First-principles data

Crystal	Space group	Method	Remark	Calculated band gap [eV]
GdB12H12	Cc, no. 9	HSE06	-	0.89
Fr2Rb3H5	C2/m	HSE06	-	3.42
C18H14Br4N2O6	P-1, no. 2	HSE06	-	2.93
UI3Cl	C2/m, no. 12	HSE06	-	1.98
CsTl2AsCl6	R-3, no. 148	HSE06	-	4.23
LaIrAsF	P4/nmm	r²SCAN	-	0.00
B2 thulium antimonide	-	HSE06	4f levels left out	0.00
YMg14Bi	Amm2, no. 38	r²SCAN	-	0.00
C10H10N2O4	P2_1/c, no. 14	HSE06	-	3.42
NH4B3H8	Cmcm, no. 63	HSE06	-	6.76
CrFeRuSi	F-43m, no. 216	HSE06	HSE06's gap comes out well under the semilocal one, so its electrons may have settled in another state	0.00
LuSc2N3	P-3m1, no. 164	HSE06	-	0.84